r2SCAN+rVV10//rev-vdW-DF2 run on CHCHCHC* dissociation to CHCHC* and CH* on the mixed Ni/Si termination of NiSi(010) (b < a < c setting) (remark: not checked against measurements; the surface itself rearranges) finished: reaction energy (each species adsorbed separately) = -0.04 eV
RPBE//rev-vdW-DF2 run on reaction Ru(cyclo[CCHCHCHCH])(Cp)* → Ru(Cp)* + cyclo[CCHCHCHCH]* on Ru(10-11) (remark: this method puts whole depositions too far uphill) finished: reaction energy (each species adsorbed separately) = -0.11 eV
optB88-vdW//rev-vdW-DF2 run on the reaction Ru(Me-amd)* → Ru* + Me-amd* on Al-terminated RuAl(100), Me-amd: N,N'-dimethylacetamidinate (remark: this method puts whole depositions too far uphill) finished: reaction energy (each species adsorbed separately) = -0.91 eV
r2SCAN+rVV10 run on amorphous SiO2 surface bearing 4.1 OH groups per nm², reaction WF6 → WF5* + F* at a full inhibitor layer of (dimethylamino)trimethylsilane (bound by SiMe3(NMe2) + H* → SiC3H9* + C2H7N; 2.8 per nm²), less one molecule per cell,, cell footprint 1.45 nm² (remark: not checked against measurements; one patch of a glass that a learned potential made; the slab has a lower form) finished: reaction energy (from the separated reactants to the adsorbed products) = -0.67 eV